DFT results

| Compound | Symmetry | System | Theory | Result |
|---|---|---|---|---|
| fluorite-type cobalt disilicide | - | under 6 GPa pressure | LAK | density of states within about 0.2 eV of the Fermi energy 0.316 states/eV per atom; average Fermi velocity 7.933 10⁵ m/s |
| monoclinic CSi3 | No. 12 | - | PBE | density of states within about 0.2 eV of the Fermi energy 0.166 states/eV per atom |
| trigonal MoReS3Se | No. 156 | +1.5% uniaxial strain parallel to [1-100] | rev-vdW-DF2 | density of states within about 0.2 eV of the Fermi energy 0.443 states/eV per atom |
| orthorhombic Ag3Sb | No. 59 | - | PBE+D3(BJ) | density of states within about 0.2 eV of the Fermi energy 0.214 states/eV per atom |